Crystal, Case, Functional, Remark, "Zero-point energy correction to the forward activation energy, with hydrogen [eV]", ZPE correction to the forward barrier (D) [eV], "Zero-point shift of the backward barrier, protium [eV]", ZPE correction to the reverse activation energy (D) [eV], "Zero-point vibrational energy (ZPVE) correction to the energy of reaction, with H [eV]", "ΔE_ZPE (reaction, D) [eV]"
"near-interface N dangling bond with mixed back bonds (two Si, one Ga) for Si₃N₄ on polar-oriented Al₀.₂₅Ga₀.₇₅N", "1.4 Å into the amorphous Si3N4 from interface 1, the metal face, (0001), of Al0.25Ga0.75N against Si3N4, total charge 0, reaction: N• + H2 → N-H + H", r2SCAN, "one path at one site in one model; only H's modes are counted, with one too many at the saddle; not checked against measurements", -0.020, -0.014, 0.006, 0.004, -0.026, -0.018
V_O near the a-Al₂O₃/1L-MoS₂ interface, "1.5 Å into the amorphous Al2O3 from interface 1, total charge +1, reaction: H in the O vacancy → the vacancy + H on a nearby anion", r2SCAN+rVV10, one path at one site in one model; only H's modes are counted; not checked against measurements, -0.052, -0.037, -0.142, -0.101, 0.090, 0.064
regular O atom near the a-Al₂O₃/a-InGaZnO₄ interface, "2.0 Å into the amorphous Al2O3 from interface 2, total charge +1, reaction: O-H → H on another O, sought towards the channel's middle", r2SCAN, one path at one site in one model; only H's modes are counted; not checked against measurements, -0.140, -0.099, -0.141, -0.100, 0.001, 0.001
Ge dangling bond backed by two Si and one Ge near the interface of SiO₂ on relaxed Si₀.₇₅Ge₀.₂₅(001), "1.4 Å into the Si0.75Ge0.25 from interface 1, total charge 0, reaction: Ge• + H2 → Ge-H + H", r2SCAN, "one path at one site in one model; the released atom ends up bonded, not free; the reactants have a lower arrangement; only H's modes are counted; the same calculation in HSE06 missed its lab check", -0.157, -0.111, -0.183, -0.129, 0.026, 0.018
a regular Si-Si bond near the interface of nitrided SiO2 on Si(001), "1.2 Å into the Si from interface 1, total charge 0, reaction: Si-Si + NH3 → Si-NH2 + H-Si", r2SCAN, one path at one site in one model; only H's modes are counted; not checked against measurements, -0.192, -0.136, -0.067, -0.048, -0.125, -0.088
Ge dangling bond with two Ge and one O back bonds near the Ge(001)/GeO₂ interface, "0.9 Å into the Ge from interface 1, total charge -1, reaction: Ge-H + H in a bond of the channel → bare Ge + H2", r2SCAN, one path at one site in one model; the bonds that change differ from those named; only H's modes are counted; not checked against measurements, -0.117, -0.082, -0.074, -0.053, -0.042, -0.030
V_O near the a-Al₂O₃/bixbyite-In₂O₃(001) interface, "1.2 Å into the amorphous Al2O3 from interface 1, total charge 0, reaction: the O vacancy + H2 → 2 H on its cations", r2SCAN, one path at one site in one model; an end point may not be fully relaxed; only H's modes are counted; not checked against measurements, -0.057, -0.040, -0.035, -0.025, -0.021, -0.015
Si dangling bond with three C back bonds near the interface of SiO₂ on 4H-SiC{0001} polar faces, "0.8 Å into the 4H-SiC from interface 1, the Si face, (0001), of 4H-SiC against SiO2, total charge +1, reaction: Si-H + H on an anion → bare Si + H2", r2SCAN, one path at one site in one model; the H2 is bound to the site; only H's modes are counted; the same calculation in HSE06 missed its lab check, -0.178, -0.126, -0.065, -0.046, -0.113, -0.080
O vacancy near the interface of monoclinic-phase HfO₂(001) on an amorphous SiO₂ layer, "5.9 Å into the monoclinic HfO2 from interface 1, total charge 0, reaction: among the atoms of the O vacancy + H2, a step that breaks Hf-H, Hf-H and Hf-H and forms Hf-H and Hf-H", r2SCAN, "one path at one site in one model; a more direct path may be much lower; only H's modes are counted, with one too many at the saddle; not checked against measurements", -0.057, -0.040, -0.058, -0.041, 0.001, 0.001
a-HfO₂/a-InGaZnO₄ interface with a nearby oxygen vacancy, "6.7 Å into the amorphous InGaZnO4 from interface 2, total charge +1, reaction: H in the O vacancy → the vacancy + H on a nearby anion", r2SCAN, one path at one site in one model; only H's modes are counted; not checked against measurements, -0.068, -0.048, -0.184, -0.130, 0.116, 0.082
an N dangling bond (backed by three Ga) near the interface of Al2SiO5 on GaN(0001), "1.1 Å into the GaN from interface 2, the N face, (000-1), of GaN against Al2SiO5, total charge 0, reaction: N• + H2 → N-H + H", r2SCAN, "one path at one site in one model; the start was held apart, and is no minimum; a doubtful saddle; no saddle lies above both ends; the released atom ends up bonded, not free; only H's modes are counted; not checked against measurements", 0.000, 0.000, -0.067, -0.048, 0.067, 0.048
"ordinary In-O bond in the near-interface region of a-SiO₂ on a-InGaZnO₄, model 2", "0.4 Å into the amorphous SiO2 from interface 1, total charge 0, reaction: among the atoms of In-O + H2, a step that breaks H-H and forms In-H and O-H", r2SCAN, one path at one site in one model; a more direct path may be much lower; only H's modes are counted; not checked against measurements, -0.006, -0.004, -0.144, -0.102, 0.137, 0.097
Ge2O≡Si• center near the interface of HfO₂/SiO₂ with Si₀.₇₅Ge₀.₂₅(001) coherently strained to Si, "0.4 Å into the Si0.75Ge0.25 from interface 4, the lower (001) face of Si0.75Ge0.25 against SiO2, total charge +1, reaction: Si-H → bare Si + H in a nearby bond", r2SCAN, one path at one site in one model; the bonds that change differ from those named; only H's modes are counted; the same calculation in HSE06 missed its lab check, -0.074, -0.053, -0.081, -0.057, 0.006, 0.004
Ge dangling bond with two Ge and one O back bonds near the Ge(001)/Al₂O₃ interface, "0.3 Å into the Ge from interface 2, the lower (001) face of Ge against Al2O3, total charge 0, reaction: Ge-H → bare Ge + H in a nearby bond", r2SCAN, one path at one site in one model; only H's modes are counted; not checked against measurements, -0.078, -0.055, -0.054, -0.038, -0.024, -0.017
dangling bond of N3≡Ga• type near the SiO₂ interface with both polar faces of GaN, "0.7 Å into the GaN from interface 1, the Ga face, (0001), of GaN against SiO2, total charge +1, reaction: Ga-H + H on an anion → bare Ga + H2", r2SCAN, "one path at one site in one model; only H's modes are counted, with one too many at the saddle; not checked against measurements", -0.093, -0.066, -0.016, -0.011, -0.077, -0.054
interfacial Si dangling bond with two Si and one Ge neighbours at SiO₂ on Si₀.₅Ge₀.₅(001) coherently strained to Si, "0.8 Å into the Si0.5Ge0.5 from interface 2, total charge 0, reaction: Si• + HF → Si-F + H", r2SCAN, "one path at one site in one model; the released atom ends up bonded, not free; only H's modes are counted; not checked against measurements", -0.175, -0.124, -0.094, -0.067, -0.081, -0.057
N(Si)2 dangling-bond defect near the interfaces of Si₃N₄ with the polar faces of GaN, "2.7 Å into the amorphous Si3N4 from interface 1, the Ga face, (0001), of GaN against Si3N4, total charge +1, reaction: N-H + H on an anion → bare N + H2", r2SCAN, "one path at one site in one model; a route with other bond changes is lower; the end was held apart, and is no minimum; the H2 is bound to the site; a doubtful saddle; no saddle lies above both ends; more than one step, with one saddle converged; the path dips below its start; only H's modes are counted; not checked against measurements", -0.244, -0.173, 0.000, 0.000, -0.244, -0.173
O vacancy near the interface of orthorhombic Hf₀.₅Zr₀.₅O₂(100) on amorphous SiO₂, "0.3 Å into the orthorhombic Hf0.5Zr0.5O2 from interface 1, total charge +1, reaction: H in the O vacancy → the vacancy + H on a nearby anion", r2SCAN, one path at one site in one model; only H's modes are counted; not checked against measurements, -0.107, -0.076, -0.170, -0.120, 0.062, 0.044
regular O atom near the a-Al₂O₃/a-InGaZn₄O₇ interface, "3.0 Å into the amorphous Al2O3 from interface 1, total charge +1, reaction: O-H → H on another O, sought towards the channel's middle", r2SCAN, "one path at one site in one model; only H's modes are counted, with one too many at the saddle; not checked against measurements", 0.001, 0.001, -0.002, -0.002, 0.004, 0.003
regular Ga-O bonding site near the all-amorphous interface of Al₂O₃ on InGa₃Zn₂O₈, "0.9 Å into the amorphous InGa3Zn2O8 from interface 2, total charge 0, reaction: Ga-O + H2 → Ga-H + H-O", r2SCAN, one path at one site in one model; only H's modes are counted; not checked against measurements, -0.005, -0.004, -0.106, -0.075, 0.101, 0.071
regular O atom near the a-Al₂O₃/a-In₃GaZn₂O₈ interface, "0.6 Å into the amorphous In3GaZn2O8 from interface 2, total charge +1, reaction: O-H → H on another O, sought towards the channel's middle", r2SCAN, one path at one site in one model; only H's modes are counted; not checked against measurements, -0.133, -0.094, -0.141, -0.100, 0.009, 0.006
a regular Si-Si bond near the interface of SiO2 on relaxed Si0.25Ge0.75(001), "0.7 Å into the Si0.25Ge0.75 from interface 2, total charge +1, reaction: Si-H-Si → Si-Si + H on a nearby anion", r2SCAN, one path at one site in one model; the products have a lower arrangement; only H's modes are counted; not checked against measurements, -0.077, -0.055, -0.174, -0.123, 0.096, 0.068
missing O atom near the interface of noncrystalline Al₂O₃ with the β-Ga₂O₃(2̄01) surface, "1.4 Å into the amorphous Al2O3 from interface 1, total charge +1, reaction: H in the O vacancy → the vacancy + H on a nearby anion", r2SCAN, one path at one site in one model; the products have a lower arrangement; only H's modes are counted; not checked against measurements, -0.054, -0.038, -0.184, -0.130, 0.129, 0.092
"near-interface N dangling bond with mixed back bonds (two Ga, one Al) for SiO₂ on polar-oriented Al₀.₂₅Ga₀.₇₅N", "0.8 Å into the Al0.25Ga0.75N from interface 2, the N face, (000-1), of Al0.25Ga0.75N against SiO2, total charge 0, reaction: N• + H2 → N-H + H", r2SCAN, one path at one site in one model; the start is hardly a minimum; the reactants have a lower arrangement; only H's modes are counted; not checked against measurements, -0.036, -0.025, -0.028, -0.020, -0.007, -0.005